## ordered Sr1.5Ca0.5ZnN2 [Amm2, #38]
GGA-PBEsol results
mean separation ⟨d⟩ between strontium and its 5 closest neighbors: 2.640 Å

## ordered Ba0.5Sr1.5S3 [Imm2, #44]
r²SCAN results
mean separation ⟨d⟩ between strontium and its 5 closest neighbors: 3.041 Å